## ordered W₀.₅Mo₀.₅Se₁.₅Te₀.₅ [P3m1], +2% (0001) biaxial strain, out-of-plane dimension fixed
PBE+D3(BJ) results
remark: doubtful: the gap is so narrow that the bands may be crossed or inverted
calculated band gap: 0.04 eV

## cubic perovskite PbSnO₃ [Pm-3m]
r2SCAN results
remark: doubtful
harmonic mean of the directional hole effective masses: 1.429 m0

## GaAlO₃ [R3m]
TPSS results
formation energy per atom: -1.95 eV per atom

## PbCaHf₂O₆ [P4/mmm]
PBEsol results
ρ_calc: 8.533 g/cc
mean NN distance: 2.208 Å
unit-cell edge length a: 5.777 Å
length of lattice vector c: 4.084 Å
average distance from the Pb site to its 12 nearest neighbors: 2.908 Å

## NbC [Fm-3m], constrained to the HfC lattice
PBE results
remark: doubtful; without LO-TO splitting
highest Γ-point phonon frequency: 401 1/cm
measured: unstrained NbC (Fm-3m): zone-centre TO phonon 17 THz (zone-centre optical mode, TO and LO not distinguished)

## LaFeO₃ [P3m1]
rSCAN results
net magnetic moment μ: 1.00 Bohr magnetons per atom
measured: LaFeO3 (orthorhombic perovskite, Pnma): saturation moment per atom 0.0088 μB (single crystal, in a saturating field, weak ferromagnetic moment of canted antiferromagnet)

## CdSb₂ [Pna2₁]
PBEsol results
electron band mass: 0.11 m0

## ordered Ge₀.₅Si₀.₅O₂ [Cmmm], +2% (100) biaxial strain
PBEsol results
maximum distance from Si to its first-shell neighbors: 1.831 Å
ε⊥ (normal to the (100) plane): -0.692 %